Computed values

| Compound | Space group | Theory | Theoretical VBM–CBM gap [eV] |
|---|---|---|---|
| IBr3 | P-1 | HSE06+D3 | 2.29 |